Simulation summary

| compound | symmetry | case | functional | remark | result |
|---|---|---|---|---|---|
| Al4La2Pt3Sn | P-4m2, tetragonal | neutral Al antisite on the Pt site (4-fold site), 30-atom cell, from the pure elements | rev-vdW-DF2 | doubtful: it includes the strain energy of another functional's geometry | defect formation energy 1.15 eV |
| niobium subcarbide | Pnma, orthorhombic | Pb-on-Nb substitution (site 2 of 2), 1 in 16 | r2SCAN | - | lattice constant a 11.07 Å; lattice constant b 3.116 Å; lattice constant c 4.991 Å; mean distance from the doped site to its 3 nearest neighbours 2.501 Å; change in volume per atom 1.891 % |